First-principles data

| Compound | Space group | Case | Functional | Result |
|---|---|---|---|---|
| Pd$_{14}$NbSc | P4/mmm | neutral missing Pd atom (VPd) (site 4 of 5), simulation box of 32 atoms | DFT-PBEsol | density of states within about 0.4 eV of the Fermi energy 0.987 states/eV per atom |
| HgCu$_2$SiO$_4$ | Pmn2$_1$ | - | DFT-r2SCAN | volume 12.0 Å³/atom |
| A15 Mo$_3$Si | - | Sr substituting for Mo (SrMo), 1 of 24 replaced | DFT-HSE06 | substitution energy E$_{sub}$ 5.57 eV |
| Ga$_2$Mn$_2$YC | P4/mmm | neutral interstitial Y ($\mathrm{Y_{i}}$), simulation box of 24 atoms | DFT-PBEsol | density of states within about 0.4 eV of the Fermi energy 0.628 states/eV per atom; DOS spin polarization near E$_F$ -20.18 %; M$_{tot}$ per cell 4.232 Bohr magnetons; largest local magnetic moment (spin contribution) 0.669 Bohr magnetons |
| AlZr$_2$Si$_2$ | Immm | - | DFT-PBEsol | volume 16.9 Å³/atom |
| In$_3$BiSe$_6$ | P2$_1$/m | (010) face, 4.1 Å slab | DFT (LDA) | valence band maximum below the vacuum level 5.61 eV |
| KHI2 | I4/mcm | (100) surface, 3.9 Å film | DFT-r2SCAN | valence band maximum below the vacuum level 6.58 eV |
| Sc$_4$Ge$_2$O | I4/mmm | (100) face, 4.1 Å slab | MACE-MPA-0 (machine-learned potential) | E$_{surf}$ 1.04 J m-2 |